At the r²SCAN + Landauer transport level, Ni segregated to the Σ3 (111)[1-10] symmetric tilt GB in body-centred cubic Mo (dopant on Mo site, 1.45 dopant atoms/nm²) (remark: this method missed its lab check on pure metals' clean boundaries) shows a change in specific resistance relative to the clean grain boundary of -0.008 fΩ m², an areal resistance of 0.777 fΩ m², an average probability of electron reflection of 48.5 % and an areal Landauer conductance of 0.6240 ×10¹⁵ S/m².
At the PBEsol + Landauer transport level, Cl substituting for Co at the Σ9 (221)[1-10] symmetric tilt grain boundary in fluorite CoSi2 (0.79 at/nm² of solute) (remark: the same calculation in r2SCAN missed its lab check on pure metals' clean boundaries; may not be converged) shows a change in specific resistance relative to the clean grain boundary of -0.14 fΩ m², an areal resistance of 1.76 fΩ m², an average probability of electron reflection of 59.0 % and an areal Landauer conductance of 0.3361 ×10¹⁵ S/m².
At the LDA + Landauer transport level, Co at the Σ11 (332) symmetric tilt boundary about [1-10] in fcc Cu (dopant on Cu site, 3.34 dopant atoms/nm²) (remark: the same calculation in r2SCAN missed its lab check on pure metals' clean boundaries; the solute hardly binds there; the solute's site lies off the boundary plane; what a magnetic solute adds depends strongly on the functional; may not be converged) shows a change in specific resistance relative to the clean grain boundary of 0.14 fΩ m², an areal resistance of 0.318 fΩ m², an average probability of electron reflection of 26.3 % and an areal Landauer conductance of 0.8280 ×10¹⁵ S/m².
According to LAK + Landauer transport, Mo at a (11-23)[1-100] STGB in hcp Ru (dopant on Ru site, 1.21 dopant atoms/nm²) (remark: the same calculation in r2SCAN missed its lab check on pure metals' clean boundaries; may not be converged) has a change in specific resistance relative to the clean grain boundary of -0.006 fΩ m², an areal resistance of 0.651 fΩ m², an average probability of electron reflection of 53.2 % and an areal Landauer conductance of 0.8178 ×10¹⁵ S/m².
At the r²SCAN + Landauer transport level, H at the Σ5 (210)[001] symmetric tilt grain boundary in fcc Rh (interstitial occupancy, solute areal density of 6.19×10¹⁴ cm⁻²) (remark: this method missed its lab check on pure metals' clean boundaries; may not be converged) shows a change in specific resistance relative to the clean grain boundary of 0.011 fΩ m², an areal resistance of 0.320 fΩ m², an average probability of electron reflection of 43.0 % and an areal Landauer conductance of 1.343 ×10¹⁵ S/m².
At the PBEsol + Landauer transport level, an interstitial N solute at the (101) twin grain boundary in C54-type TiSi2 (2.49 solute atoms per nm², with a the shortest axis and c the longest) (remark: the same calculation in r2SCAN missed its lab check on pure metals' clean boundaries; may not be converged) shows a change in specific resistance relative to the clean grain boundary of 0.483 fΩ m², an areal resistance of 1.45 fΩ m², an average probability of electron reflection of 48.3 % and an areal Landauer conductance of 0.3325 ×10¹⁵ S/m².
At the LAK + Landauer transport level, titanium on the Al sublattice at the Σ3 (112)[1-10] symmetric tilt grain boundary in RuAl with the CsCl structure (4.59 at/nm² of solute) (remark: the same calculation in r2SCAN missed its lab check on pure metals' clean boundaries; may not be converged) shows a change in specific resistance relative to the clean grain boundary of 0.056 fΩ m², an areal resistance of 0.753 fΩ m², an average probability of electron reflection of 50.6 % and an areal Landauer conductance of 0.6727 ×10¹⁵ S/m².
At the LDA + Landauer transport level, manganese on the Ni sublattice at the Σ3 (111)[1-10] symmetric tilt grain boundary in NiAl with the CsCl structure (1.76 at/nm² of solute) (remark: the same calculation in r2SCAN missed its lab check on pure metals' clean boundaries; what a magnetic solute adds depends strongly on the functional; may not be converged) shows a change in specific resistance relative to the clean grain boundary of 0.279 fΩ m², an areal resistance of 0.956 fΩ m², an average probability of electron reflection of 50.9 % and an areal Landauer conductance of 0.5326 ×10¹⁵ S/m².
According to LAK + Landauer transport, silicon at the symmetric [-111] tilt boundary Σ7 (321) of fcc iridium (dopant on Ir site, 1.21 dopant atoms/nm²) (remark: the same calculation in r2SCAN missed its lab check on pure metals' clean boundaries; may not be converged) has a change in specific resistance relative to the clean grain boundary of -0.069 fΩ m², an areal resistance of 0.748 fΩ m², an average probability of electron reflection of 59.6 % and an areal Landauer conductance of 0.7969 ×10¹⁵ S/m².
At the LAK + Landauer transport level, Co_Al substitution at the Σ5 (210)[001] STGB in Cu3Au-type Al3Sc (2.68 at/nm² of solute) (remark: the same calculation in r2SCAN missed its lab check on pure metals' clean boundaries; may not be converged) shows a change in specific resistance relative to the clean grain boundary of 1.13 fΩ m², an areal resistance of 2.69 fΩ m², an average probability of electron reflection of 60.7 % and an areal Landauer conductance of 0.2258 ×10¹⁵ S/m².
At the PBEsol + Landauer transport level, a symmetric [1-10] tilt grain boundary on the (112) plane of C11b MoSi2 containing Zn in place of Si (2.44 at/nm² of solute) (remark: the same calculation in r2SCAN missed its lab check on pure metals' clean boundaries; may not be converged; sensitive to the cell, as the crystal has few channels) shows a change in specific resistance relative to the clean grain boundary of 28.3 fΩ m², an areal resistance of 42.0 fΩ m², an average probability of electron reflection of 85.8 % and an areal Landauer conductance of 0.02044 ×10¹⁵ S/m².